Relaxed structures from a DFT study of a Ga vacancy near the interface of pseudomorphic Al0.5Ga0.5N on GaN(0001)

They can include metastable forms and reference structures, such as a clean host or a free molecule. Learned potentials proposed many of the starting structures, and made any amorphous part.

A periodic cell (Al80Ga239N320, charge +3), relaxed in HSE06:
639
Lattice="12.7344 11.0283 0 -12.7344 11.0283 0 0 0 25.6158" pbc="T T T"
N 0.002 1.84 0.727
N -4.778 4.593 0.682
N -1.59 4.596 0.726
N 1.59 4.596 0.682
N 4.777 4.598 0.729
N -6.37 7.351 0.681
N -3.182 7.353 0.725
N 0 7.351 0.682
N 3.185 7.353 0.731
N 6.363 7.351 0.685
N -11.141 10.111 0.728
N -7.961 10.109 0.683
N -4.774 10.111 0.727
N -1.592 10.107 0.682
N 1.596 10.108 0.729
N 4.772 10.105 0.685
N 7.958 10.108 0.73
N 11.14 10.108 0.685
N -9.553 12.867 0.683
N -6.366 12.869 0.728
N -3.186 12.865 0.684
N 0.003 12.865 0.728
N 3.182 12.861 0.683
N 6.367 12.865 0.729
N 9.548 12.864 0.684
N -4.778 15.622 0.684
N -1.59 15.623 0.73
N 1.59 15.621 0.683
N 4.777 15.623 0.727
N -3.183 18.38 0.73
N -0.003 18.379 0.684
N 3.185 18.381 0.727
Ga -3.19 3.673 1.335
Ga 0.004 3.679 1.349
Ga 3.178 3.673 1.337
Ga -4.782 6.43 1.333
Ga -1.589 6.436 1.347
Ga 1.586 6.429 1.34
Ga -9.546 9.194 1.348
Ga -6.373 9.188 1.335
Ga -3.18 9.193 1.347
Ga -0.005 9.187 1.337
Ga 6.361 9.186 1.34
Ga -7.965 11.945 1.337
Ga -1.598 11.944 1.335
Ga 4.77 11.942 1.338
Ga 7.964 11.949 1.349
Ga 11.138 11.944 1.336
Ga -11.137 11.95 1.349
Ga -4.772 11.951 1.35
Ga -3.19 14.701 1.338
Ga 0.005 14.707 1.349
Ga 3.178 14.701 1.334
Ga 6.371 14.707 1.348
Ga -4.781 17.458 1.338
Ga 1.587 17.459 1.335
Ga 4.78 17.465 1.347
Ga -0.005 20.216 1.336
Ga 4.78 6.435 1.355
Ga 3.189 9.192 1.356
Ga 9.556 9.192 1.351
Ga 1.596 11.949 1.351
Ga -6.363 14.707 1.351
Ga -1.587 17.464 1.35
N -3.188 3.676 3.295
N 0 3.679 3.304
N 3.18 3.677 3.298
N -4.781 6.434 3.294
N -1.594 6.436 3.302
N 1.589 6.434 3.303
N 4.773 6.436 3.313
N -9.551 9.194 3.303
N -6.373 9.192 3.295
N -3.186 9.194 3.303
N -0.004 9.192 3.301
N 3.183 9.192 3.316
N 6.361 9.19 3.305
N 9.55 9.192 3.307
N -7.964 11.95 3.298
N -1.598 11.949 3.296
N 1.591 11.948 3.31
N 4.771 11.944 3.303
N 7.959 11.949 3.306
N 11.139 11.948 3.296
N -11.142 11.951 3.305
N -4.778 11.952 3.306
N -6.369 14.709 3.308
N -3.19 14.706 3.3
N -0.002 14.707 3.305
N 3.179 14.704 3.296
N 6.366 14.706 3.304
N -4.781 17.462 3.301
N -1.593 17.464 3.306
N 1.587 17.462 3.296
N 4.774 17.464 3.303
N -0.004 20.219 3.296
Ga -0.003 1.839 3.928
Ga -4.777 4.598 3.929
Ga -1.596 4.595 3.926
Ga 1.59 4.593 3.933
Ga 4.771 4.594 3.933
Ga -6.37 7.356 3.929
Ga -3.19 7.354 3.925
Ga -0.005 7.352 3.929
Ga 3.179 7.352 3.936
Ga 6.367 7.353 3.936
Ga -11.145 10.111 3.928
Ga -7.962 10.113 3.932
Ga -4.782 10.112 3.927
Ga -1.598 10.113 3.928
Ga 1.587 10.11 3.933
Ga 4.774 10.11 3.94
Ga 7.958 10.111 3.93
Ga 11.143 10.111 3.931
Ga -9.552 12.869 3.935
Ga -6.373 12.869 3.933
Ga -3.188 12.87 3.932
Ga -0.007 12.869 3.926
Ga 3.182 12.871 3.93
Ga 6.366 12.869 3.927
Ga 9.551 12.869 3.93
Ga -4.779 15.626 3.938
Ga -1.597 15.625 3.929
Ga 1.59 15.627 3.93
Ga 4.772 15.626 3.926
Ga -3.187 18.381 3.931
Ga -0.001 18.383 3.931
Ga 3.18 18.383 3.927
N -0.004 1.84 5.889
N -4.779 4.599 5.89
N -1.597 4.597 5.887
N 1.588 4.594 5.894
N 4.769 4.599 5.897
N -6.373 7.357 5.889
N -3.191 7.356 5.887
N -0.009 7.354 5.89
N 3.178 7.356 5.911
N 6.363 7.354 5.902
N -11.147 10.114 5.889
N -7.965 10.116 5.892
N -4.784 10.116 5.889
N -1.602 10.115 5.89
N 1.587 10.111 5.909
N 4.77 10.11 5.916
N 7.955 10.111 5.896
N 11.139 10.112 5.892
N -9.555 12.874 5.897
N -6.375 12.874 5.897
N -3.191 12.872 5.894
N -0.009 12.871 5.89
N 3.18 12.872 5.894
N 6.364 12.87 5.892
N 9.548 12.869 5.891
N -4.784 15.628 5.903
N -1.599 15.627 5.892
N 1.587 15.627 5.891
N 4.771 15.627 5.889
N -3.191 18.382 5.896
N -0.005 18.384 5.891
N 3.178 18.385 5.888
Ga -3.188 3.68 6.517
Ga -0.008 3.676 6.519
Ga 3.18 3.679 6.53
Ga -4.783 6.438 6.515
Ga -1.605 6.433 6.515
Ga 1.576 6.428 6.511
Ga 4.775 6.43 6.52
Ga -9.556 9.195 6.518
Ga -6.375 9.195 6.517
Ga -3.197 9.193 6.514
Ga -0.019 9.189 6.507
Ga 3.176 9.191 6.525
Ga 6.373 9.188 6.519
Ga 9.552 9.193 6.518
Ga -11.147 11.951 6.521
Ga -7.965 11.952 6.524
Ga -4.785 11.952 6.521
Ga -1.602 11.953 6.515
Ga 1.583 11.961 6.507
Ga 4.774 11.96 6.511
Ga 7.958 11.952 6.516
Ga 11.141 11.95 6.517
Ga -6.377 14.708 6.531
Ga -3.19 14.709 6.521
Ga -0.007 14.712 6.516
Ga 3.179 14.715 6.515
Ga 6.364 14.712 6.515
Ga -4.779 17.464 6.528
Ga -1.595 17.466 6.518
Ga 1.588 17.468 6.517
Ga 4.77 17.468 6.516
Ga -0.001 20.223 6.517
N -3.19 3.68 8.478
N -0.011 3.677 8.481
N 3.183 3.689 8.498
N -4.786 6.439 8.476
N -1.607 6.435 8.478
N 1.568 6.427 8.474
N 4.772 6.435 8.496
N -9.556 9.196 8.481
N -6.378 9.197 8.478
N -3.201 9.196 8.479
N -0.026 9.192 8.475
N 3.173 9.193 8.547
N 6.373 9.187 8.497
N 9.551 9.193 8.484
N -11.146 11.954 8.484
N -7.966 11.956 8.486
N -4.788 11.958 8.486
N -1.603 11.955 8.48
N 1.58 11.966 8.482
N 4.773 11.961 8.485
N 7.955 11.952 8.484
N 11.138 11.95 8.479
N -6.383 14.717 8.505
N -3.194 14.712 8.485
N -0.009 14.714 8.482
N 3.178 14.711 8.48
N 6.361 14.712 8.481
N -4.788 17.469 8.499
N -1.598 17.467 8.484
N 1.587 17.467 8.478
N 4.767 17.467 8.479
N -0.001 20.223 8.478
Ga 1.535 10.136 9.05
Ga -0.006 1.84 9.111
Ga -4.777 4.605 9.102
Ga -1.601 4.597 9.111
Ga 1.576 4.588 9.118
Ga 4.765 4.603 9.143
Ga -0.021 7.348 9.105
Ga 3.159 7.301 9.071
Ga 6.359 7.349 9.127
Ga -6.376 7.36 9.104
Ga -3.199 7.356 9.106
Ga -11.146 10.115 9.11
Ga -7.967 10.117 9.109
Ga -4.794 10.117 9.107
Ga -1.62 10.118 9.098
Ga 4.806 10.134 9.06
Ga 7.972 10.118 9.106
Ga 11.148 10.115 9.104
Ga -9.557 12.873 9.115
Ga -6.381 12.873 9.119
Ga -3.197 12.875 9.107
Ga -0.022 12.883 9.103
Ga 3.178 12.883 9.099
Ga 6.374 12.882 9.104
Ga 9.554 12.874 9.104
Ga -4.782 15.626 9.116
Ga -1.603 15.631 9.108
Ga 1.586 15.634 9.103
Ga 4.769 15.634 9.105
Ga -3.186 18.385 9.11
Ga -0.002 18.388 9.105
Ga 3.177 18.388 9.108
N -0.007 1.838 11.074
N -4.778 4.603 11.065
N -1.601 4.599 11.075
N 1.582 4.598 11.067
N 4.754 4.652 11.144
N 3.141 7.337 11.086
N -6.377 7.362 11.065
N -3.204 7.359 11.069
N -0.022 7.361 11.056
N 6.34 7.356 11.122
N -11.147 10.115 11.073
N -7.966 10.123 11.07
N -4.797 10.123 11.072
N -1.613 10.122 11.064
N 1.552 10.125 11.08
N 4.782 10.117 11.098
N 7.962 10.115 11.077
N 11.147 10.113 11.065
N -9.553 12.884 11.078
N -6.386 12.89 11.088
N -3.194 12.877 11.071
N -0.015 12.871 11.075
N 3.18 12.87 11.071
N 6.364 12.869 11.075
N 9.553 12.873 11.068
N -4.785 15.631 11.081
N -1.604 15.627 11.074
N 1.589 15.628 11.067
N 4.766 15.626 11.072
N -3.194 18.382 11.078
N -0.002 18.385 11.067
N 3.175 18.385 11.072
Ga 3.159 9.188 11.249
Ga -3.191 3.682 11.706
Ga -0.008 3.676 11.704
Ga 3.158 3.686 11.721
Ga -4.794 6.44 11.703
Ga -1.614 6.437 11.699
Ga 4.724 6.491 11.745
Ga -9.554 9.197 11.697
Ga -6.385 9.196 11.706
Ga -3.213 9.196 11.685
Ga -0.051 9.175 11.676
Ga 6.394 9.194 11.697
Ga 9.569 9.193 11.687
Ga 11.141 11.947 11.706
Ga -11.146 11.953 11.698
Ga -7.972 11.954 11.714
Ga -4.791 11.961 11.697
Ga -1.614 11.954 11.699
Ga 1.581 11.976 11.67
Ga 4.773 11.976 11.688
Ga 7.97 11.961 11.688
Ga -6.38 14.725 11.714
Ga -3.193 14.709 11.71
Ga -0.006 14.72 11.686
Ga 3.177 14.72 11.704
Ga 6.367 14.723 11.685
Ga -4.773 17.458 11.708
Ga -1.588 17.467 11.692
Ga 1.587 17.468 11.705
Ga 4.768 17.472 11.694
Ga 0.003 20.221 11.706
Ga 1.531 6.416 11.789
N -3.196 9.214 13.646
N 9.616 9.197 13.648
N 1.629 11.961 13.64
N 0.031 14.73 13.647
N 6.394 14.743 13.645
N -3.225 3.663 13.677
N 0.003 3.654 13.66
N 3.14 3.673 13.697
N 1.407 6.341 13.659
N -4.833 6.422 13.672
N -1.624 6.461 13.656
N -9.521 9.209 13.654
N -6.414 9.179 13.677
N -0.09 9.164 13.659
N 6.414 9.187 13.68
N -7.996 11.942 13.685
N -1.63 11.932 13.678
N 4.757 11.941 13.667
N 11.106 11.916 13.677
N -11.113 11.962 13.656
N -4.76 11.983 13.656
N 7.997 11.976 13.653
N -3.219 14.692 13.682
N 3.153 14.676 13.677
N -6.366 14.771 13.676
N -4.793 17.444 13.682
N 1.565 17.44 13.675
N -1.55 17.475 13.651
N 4.795 17.48 13.651
N -0.017 20.196 13.676
N 4.72 6.607 13.869
Al 1.549 4.616 14.226
Al -0.018 7.302 14.225
Ga -0.004 1.82 14.268
Al -4.775 4.613 14.255
Ga -1.594 4.6 14.257
Ga 4.733 4.561 14.335
Al -6.386 7.358 14.257
Ga -3.223 7.358 14.265
Al 6.495 7.403 14.314
Ga -11.133 10.108 14.274
Al -7.969 10.114 14.261
Ga -4.807 10.123 14.272
Al -1.676 10.111 14.253
Ga 8.075 10.142 14.281
Al 11.172 10.105 14.26
Ga 1.241 10.271 14.35
Al -9.563 12.864 14.264
Ga -6.38 12.878 14.277
Al -3.201 12.873 14.261
Ga -0.041 12.914 14.271
Al 3.19 12.877 14.269
Ga 6.421 12.934 14.275
Al 9.569 12.879 14.258
Al -4.774 15.622 14.274
Ga -1.593 15.631 14.275
Al 1.595 15.629 14.259
Ga 4.772 15.639 14.273
Ga -3.143 18.378 14.278
Al 0.013 18.379 14.259
Ga 3.183 18.387 14.273
Al 5.147 10.3 14.367
N 3.894 7.542 14.493
N 3.719 7.48 15.745
N 1.551 4.53 16.15
N -0.075 7.336 16.145
N -1.62 10.084 16.148
N 4.808 10.131 16.145
N 0.027 1.825 16.231
N -4.807 4.581 16.153
N -1.562 4.61 16.229
N -6.409 7.336 16.154
N 6.449 7.34 16.18
N -3.183 7.377 16.227
N -11.107 10.119 16.233
N -7.992 10.091 16.158
N -4.75 10.126 16.229
N 1.637 10.101 16.183
N 8.02 10.134 16.233
N 11.124 10.083 16.156
N -9.583 12.844 16.162
N -3.209 12.84 16.156
N 3.163 12.842 16.154
N 9.528 12.849 16.155
N -6.331 12.871 16.233
N 0.04 12.869 16.222
N 6.413 12.893 16.226
N -4.792 15.597 16.168
N -1.551 15.632 16.232
N 1.565 15.598 16.154
N 4.807 15.638 16.229
N -3.114 18.395 16.232
N -0.017 18.357 16.155
N 3.214 18.394 16.231
N 4.824 4.565 16.261
Al 3.248 9.262 16.705
Al -0.03 3.619 16.795
Ga 3.174 3.64 16.828
Ga -3.198 3.67 16.803
Al 4.969 6.346 16.786
Ga -4.806 6.432 16.806
Al -1.66 6.425 16.794
Al -9.542 9.189 16.802
Ga -6.382 9.184 16.806
Al -3.195 9.193 16.802
Ga -0.044 9.162 16.826
Ga 6.438 9.18 16.848
Al 9.592 9.187 16.812
Al -11.134 11.934 16.803
Ga -7.966 11.932 16.808
Al -4.766 11.941 16.803
Ga -1.604 11.939 16.808
Ga 11.135 11.926 16.809
Al 1.612 11.978 16.811
Ga 4.788 12.003 16.834
Al 7.987 11.962 16.81
Al -6.327 14.669 16.818
Ga -3.173 14.686 16.812
Al 0.016 14.707 16.803
Ga 3.179 14.715 16.808
Al 6.379 14.725 16.805
Ga -4.694 17.432 16.834
Al -1.554 17.457 16.806
Ga 1.593 17.455 16.807
Al 4.778 17.468 16.801
Ga 0.006 20.206 16.808
Ga 1.263 6.232 16.859
N 4.82 6.454 18.642
N 3.235 9.175 18.582
N 0.036 3.691 18.684
N 1.564 6.409 18.721
N -1.556 6.451 18.682
N -9.512 9.205 18.694
N -3.144 9.208 18.69
N 9.594 9.203 18.698
N 1.639 11.948 18.682
N -11.104 11.963 18.695
N -4.734 11.963 18.693
N 7.998 11.964 18.695
N -6.321 14.719 18.701
N 0.044 14.711 18.691
N 6.404 14.719 18.693
N -1.546 17.472 18.696
N 4.812 17.475 18.692
N -3.213 3.655 18.759
N 3.157 3.652 18.769
N -4.807 6.412 18.761
N -6.395 9.169 18.762
N -0.023 9.168 18.754
N 6.352 9.169 18.768
N -7.985 11.926 18.763
N -1.615 11.923 18.757
N 4.75 11.922 18.762
N 11.113 11.923 18.763
N -3.204 14.679 18.764
N 3.157 14.677 18.759
N -4.788 17.434 18.774
N 1.567 17.435 18.762
N -0.025 20.194 18.764
Ga 0.012 1.83 19.342
Al -4.779 4.59 19.339
Ga -1.586 4.593 19.339
Al 1.59 4.558 19.348
Ga 4.794 4.584 19.337
Al -6.374 7.347 19.338
Ga 3.211 7.347 19.308
Al 6.384 7.342 19.339
Ga -3.183 7.356 19.34
Al -0.024 7.353 19.346
Ga -11.128 10.107 19.341
Al -7.962 10.1 19.338
Ga -4.767 10.111 19.34
Al -1.602 10.107 19.341
Ga 1.615 10.099 19.32
Al 4.781 10.096 19.32
Al 11.149 10.101 19.343
Al -9.551 12.847 19.343
Ga -6.353 12.859 19.346
Al -3.185 12.857 19.34
Ga 0.012 12.865 19.342
Al 3.184 12.863 19.343
Ga 6.389 12.874 19.35
Al 9.553 12.862 19.341
Al -4.766 15.609 19.349
Ga -1.572 15.621 19.343
Al 1.592 15.616 19.339
Ga 4.788 15.628 19.341
Al 0.005 18.372 19.341
Ga 3.196 18.382 19.34
Ga 7.992 10.119 19.354
Ga -3.153 18.381 19.354
N -4.808 4.571 21.225
N 1.559 4.576 21.221
N -6.4 7.329 21.226
N -0.029 7.326 21.218
N 6.334 7.325 21.217
N -7.991 10.087 21.226
N -1.619 10.083 21.223
N 4.736 10.076 21.202
N 11.111 10.086 21.229
N -9.582 12.844 21.228
N -3.212 12.84 21.226
N 3.153 12.839 21.223
N 9.518 12.843 21.227
N -4.803 15.598 21.232
N 1.562 15.597 21.225
N -0.03 18.356 21.228
N 0.034 1.854 21.294
N -1.558 4.61 21.291
N 4.81 4.614 21.285
N -3.149 7.366 21.292
N 3.217 7.364 21.254
N -11.109 10.124 21.296
N -4.74 10.123 21.294
N 1.636 10.114 21.268
N 7.993 10.123 21.3
N -6.333 12.881 21.298
N 0.038 12.874 21.291
N 6.399 12.877 21.297
N -1.554 15.635 21.297
N 4.808 15.636 21.295
N -3.147 18.394 21.302
N 3.217 18.394 21.295
Ga -3.193 3.667 21.871
Al 0.005 3.675 21.872
Ga 3.179 3.665 21.871
Ga -4.786 6.424 21.87
Al -1.587 6.431 21.871
Ga 1.586 6.423 21.869
Al 4.785 6.432 21.867
Al -9.542 9.19 21.871
Ga -6.375 9.181 21.87
Al -3.176 9.19 21.871
Ga -0.004 9.182 21.867
Al 3.194 9.184 21.866
Ga 6.359 9.179 21.867
Al 9.564 9.19 21.878
Al -11.134 11.946 21.872
Ga -7.965 11.936 21.872
Al -4.765 11.946 21.872
Ga -1.598 11.937 21.872
Al 1.604 11.943 21.866
Ga 4.767 11.933 21.867
Al 7.969 11.948 21.876
Ga 11.136 11.938 21.872
Al -6.356 14.703 21.872
Ga -3.186 14.692 21.874
Al 0.012 14.702 21.872
Ga 3.177 14.695 21.872
Al 6.374 14.705 21.873
Ga -4.778 17.45 21.874
Al -1.578 17.459 21.875
Ga 1.587 17.452 21.871
Al 4.783 17.462 21.87
Ga -0.005 20.208 21.872
N -3.215 3.655 23.823
N 0.038 3.696 23.76
N 3.152 3.657 23.821
N -4.807 6.412 23.822
N 1.563 6.414 23.817
N -1.553 6.453 23.759
N 4.809 6.454 23.755
N -9.514 9.209 23.762
N -6.399 9.169 23.823
N -3.145 9.209 23.76
N -0.028 9.168 23.817
N 3.221 9.204 23.753
N 6.332 9.168 23.819
N 9.587 9.208 23.766
N -7.991 11.927 23.825
N -1.622 11.925 23.823
N 4.743 11.92 23.819
N 11.111 11.926 23.825
N -11.106 11.967 23.762
N -4.738 11.966 23.762
N 1.63 11.958 23.756
N 7.995 11.965 23.765
N -6.332 14.725 23.761
N -3.215 14.682 23.826
N 0.038 14.719 23.762
N 3.152 14.679 23.824
N 6.404 14.72 23.762
N -4.81 17.441 23.825
N 1.56 17.438 23.824
N -1.555 17.478 23.765
N 4.812 17.478 23.761
N -0.032 20.197 23.825
Ga 0.008 1.839 24.395
Al -4.778 4.591 24.402
Ga -1.585 4.596 24.394
Al 1.59 4.591 24.402
Ga 4.783 4.597 24.396
Al -6.37 7.349 24.401
Al -0.002 7.348 24.402
Al 6.364 7.348 24.403
Ga -3.177 7.354 24.393
Ga 3.192 7.353 24.399
Ga -11.135 10.111 24.394
Al -7.961 10.105 24.402
Ga -4.769 10.111 24.394
Al -1.594 10.105 24.401
Ga 1.601 10.108 24.396
Al 4.773 10.102 24.404
Ga 7.966 10.11 24.396
Al 11.142 10.105 24.404
Al -9.553 12.862 24.402
Ga -6.36 12.868 24.395
Al -3.186 12.862 24.404
Ga 0.009 12.865 24.394
Al 3.182 12.859 24.401
Ga 6.373 12.866 24.395
Al 9.549 12.863 24.404
Al -4.778 15.619 24.404
Ga -1.583 15.623 24.396
Al 1.59 15.618 24.402
Ga 4.782 15.625 24.394
Ga -3.175 18.381 24.397
Al -0.001 18.376 24.403
Ga 3.191 18.382 24.393
